## orthorhombic TiHf4C2N3 [Immm, #71]
SevenNet-l3i5 (machine-learned potential) results
formation energy from the elements: -1.48 eV per atom

## orthorhombic SnIn3Ag4Au2 [Amm2, #38]
vdW-DF3-opt2 results
remark: doubtful: it includes the strain energy of another functional's geometry
formation energy from the elements: -0.02 eV per atom

## hexagonal W5Nb2C7 [P-6m2, #187]
MACE-MPA-0 (machine-learned potential) results
formation energy from the elements: -0.14 eV per atom

## orthorhombic cesium lead chloride [Pnma, #62]
PET-MAD-S 1.6 (machine-learned potential) results
formation energy from the elements: -1.79 eV per atom

## monoclinic Ni2PtPd3Fe3 [Cm, #8]
PBEsol results
formation energy from the elements: -0.06 eV per atom

## tetragonal PtZr2Ge2 [P4/mbm, #127]
optB88-vdW results
remark: doubtful: it includes the strain energy of another functional's geometry
formation energy from the elements: -0.73 eV per atom

## tetragonal InNi2U2 [P4/mbm, #127]
PET-OMat-S (machine-learned potential) results
formation energy from the elements: -0.07 eV per atom

## tetragonal WNb4Si3 [I4/mcm, #140]
HSE06 results
remark: doubtful: it includes the strain energy of another functional's geometry
formation energy from the elements: -0.69 eV per atom

## rhombohedral Pd3S2 [R32, #155]
PBEsol results
formation energy from the elements: -0.28 eV per atom

## monoclinic Bi2Sc2Sb2Te9 [Cm, #8], two-dimensional crystal, layer number N = 1
vdW-DF-cx results
remark: doubtful: it includes the strain energy of another functional's geometry
formation energy from the elements: -0.46 eV per atom

## monoclinic Ir3Ru2NiBa3Sb4As2 [C2, #5]
PET-OMat-S (machine-learned potential) results
formation energy from the elements: -0.51 eV per atom

## orthorhombic Ni2La2Ca [Cmmm, #65]
LDA results
remark: doubtful: it includes the strain energy of another functional's geometry
formation energy from the elements: -0.21 eV per atom

## monoclinic AgPdO2 [P2/m, #10]
PBEsol results
formation energy from the elements: -0.36 eV per atom

## tetragonal Bi5SnIn2Ni4 [P-42m, #111]
LDA results
remark: doubtful: it includes the strain energy of another functional's geometry
formation energy from the elements: 0.10 eV per atom

## K4I3Cl [Pm-3m]
AM05 results
formation energy from the elements: -1.76 eV per atom

## LaPdSi [I41md]
PET-OMAD-S (machine-learned potential) results
formation energy from the elements: -0.96 eV per atom